Simulation summary

Within HSE06, a silicon dopant on a gallium site (Si(Ga)) in monoclinic gallium oxide (4i Wyckoff site, 4 O neighbours, mean distance 1.85 Å) is found to have a nearest-neighbour Si–O distance, charge state +1 of 1.64 Å and an off-center displacement of Si (charge state +1) of 0.02 Å. Within r2SCAN, a silicon dopant on a zirconium site (Si(Zr)) in polar orthorhombic zirconia is found to have a nearest-neighbour Si–O distance, charge state 0 of 1.74 Å, an off-center displacement of Si (charge state 0) of 0.27 Å, a nearest-neighbour Si–O distance, charge state -1 of 1.69 Å, an off-center displacement of Si (charge state -1) of 0.59 Å, a nearest-neighbour Si–O distance, charge state -2 of 1.75 Å and an off-center displacement of Si (charge state -2) of 0.51 Å. Within HSE06, the silicon interstitial (Siᵢ) in bixbyite indium oxide in Ia3̄, No. 206 (remark: this charge state isn't settled) is found to have a nearest-neighbour Si–O distance, charge state +4 of 1.61 Å. Within HSE06, Si on O's site in α-quartz GeO2 in P3121 (remark: this charge state isn't settled) is found to have a nearest-neighbour Si–O distance, charge state +1 of 1.60 Å, an off-center displacement of Si (charge state +1) of 2.41 Å, a nearest-neighbour Si–O distance, charge state 0 of 1.61 Å and an off-center displacement of Si (charge state 0) of 2.30 Å. Within r2SCAN, a silicon dopant on an oxygen site (Si(O)) in tetragonal barium titanate (Wyckoff 1b site, 2-fold coordinated by Ti, mean neighbour distance 2.05 Å) (remark: the perfect host is probably unstable at 0 K) is found to have a nearest-neighbour Si–O distance, charge state +4 of 1.62 Å, an off-center displacement of Si (charge state +4) of 1.50 Å, a nearest-neighbour Si–O distance, charge state +2 of 1.72 Å and an off-center displacement of Si (charge state +2) of 1.05 Å. Within HSE06, Si on O's site in Pb2ZrTiO6 in R3m (on the 9b site with 1 Ti + 1 Zr neighbours at a mean 2.05 Å) is found to have a nearest-neighbour Si–O distance, charge state +4 of 1.68 Å, an off-center displacement of Si (charge state +4) of 1.97 Å, a nearest-neighbour Si–O distance, charge state +2 of 1.68 Å, an off-center displacement of Si (charge state +2) of 1.36 Å, a nearest-neighbour Si–Ti distance, charge state -2 of 2.35 Å and an off-center displacement of Si (charge state -2) of 0.29 Å. Within r2SCAN, a silicon dopant on a hafnium site (Si(Hf)) in ferroelectric orthorhombic hafnium oxide is found to have a nearest-neighbour Si–O distance, charge state 0 of 1.77 Å, an off-center displacement of Si (charge state 0) of 0.27 Å, a nearest-neighbour Si–O distance, charge state -1 of 1.70 Å, an off-center displacement of Si (charge state -1) of 0.57 Å, a nearest-neighbour Si–O distance, charge state -2 of 1.76 Å and an off-center displacement of Si (charge state -2) of 0.49 Å. Si on O's site in HfZrO4 in P21 (an ordered alloy, on the 2a site with 2 Zr + 1 Hf + 1 O neighbours at a mean 2.21 Å) was studied in DD-RSH-CAM, where its nearest-neighbour Si–O distance, charge state +6 equals 1.74 Å, its off-center displacement of Si (charge state +6) equals 2.33 Å, its nearest-neighbour Si–O distance, charge state +2 equals 1.70 Å, its off-center displacement of Si (charge state +2) equals 1.17 Å, its nearest-neighbour Si–O distance, charge state +1 equals 1.78 Å and its off-center displacement of Si (charge state +1) equals 1.10 Å. A silicon dopant on a tantalum site (Si(Ta)) in ferroelectric lithium tantalate was studied in DD-RSH-CAM, where its nearest-neighbour Si–O distance, charge state +3 equals 1.59 Å, its off-center displacement of Si (charge state +3) equals 0.96 Å, its nearest-neighbour Si–O distance, charge state +2 equals 1.61 Å, its off-center displacement of Si (charge state +2) equals 0.82 Å, its nearest-neighbour Si–O distance, charge state -1 equals 1.75 Å and its off-center displacement of Si (charge state -1) equals 0.02 Å. Within HSE06, a silicon-on-dysprosium substitution in cubic Dy₂O₃ (Wyckoff 24d, CN = 6 (O), d_avg = 2.28 Å) (remark: this charge state isn't settled) is found to have a nearest-neighbour Si–O distance, charge state +1 of 1.68 Å, an off-center displacement of Si (charge state +1) of 0.35 Å, a nearest-neighbour Si–O distance, charge state 0 of 1.66 Å, an off-center displacement of Si (charge state 0) of 0.38 Å, a nearest-neighbour Si–O distance, charge state -2 of 1.72 Å and an off-center displacement of Si (charge state -2) of 1.07 Å. Within DD-RSH-CAM, interstitial Si in ZnInGaO4 in R3m (remark: this charge state isn't settled) is found to have a nearest-neighbour Si–O distance, charge state +2 of 1.69 Å.